Calculated properties

PET-OMat-S (machine-learned potential) predicts that C substituting for P (site 4 of 6) in InGaP2 (Pm) (1 in 12) has a substitution energy of 2.71 eV.
DFT (PBEsol) gives the point defect Si_As (site 4 of 4) in orthorhombic Ga5BAs6 (Pmm2) (1 in 12) a substitution energy of 1.28 eV.